An In atom (bonded to 5 O at 2.03 to 2.22 Å) in amorphous indium-zinc oxide (2:1 In:Zn) (non-defective cell, melt-quench realization 3) was studied in r2SCAN with semicore states (remark: such values missed their lab check, which had only other elements; a learned potential made the glass), where its ¹¹⁵In quadrupole coupling C_Q (eQV_zz/h) equals 378 MHz.
Within HSE06 on r2SCAN geometries, an In atom (bonded to 5 O; 2.69 Å from the defect) at interstitial H (charge -1; as a hydroxyl; nearest metals In at 2.6 Å, Zn at 2.6 Å, In at 2.7 Å, Ga at 2.8 Å and Ga at 3.0 Å) in amorphous 3:2:1 indium-gallium-zinc oxide (remark: such values missed their lab check, which had only other elements; a learned potential made the glass; it may ionize in a larger cell; metals trap two of the electrons, and in HSE06 such forms are almost never as stable as charge +1) is found to have a ¹¹⁵In quadrupole coupling C_Q (eQV_zz/h) of 145 MHz.